{"formula": "Zr3Ag2AuAl3", "sg": "P-62m", "xc": "vdW-DF-cx", "density of states within about 0.2 eV of the Fermi energy [states/eV per atom]": 0.658}
{"formula": "PtPd2Au", "sg": "P4/mmm", "case": "in the PtPd2Cu lattice", "xc": "r2SCAN-L", "density of states within about 0.2 eV of the Fermi energy [states/eV per atom]": 1.114, "avg. Fermi velocity v_F [10⁵ m/s]": 3.532}
{"formula": "YZrN2", "sg": "P4/mmm", "xc": "OFR2", "density of states within about 0.2 eV of the Fermi energy [states/eV per atom]": 0.223, "avg. Fermi velocity v_F [10⁵ m/s]": 8.733}
{"formula": "Sn2S2SeTe", "sg": "P3m1", "case": "in the Ti2S2SeTe lattice", "xc": "vdW-DF3-opt2", "density of states within about 0.2 eV of the Fermi energy [states/eV per atom]": 0.350}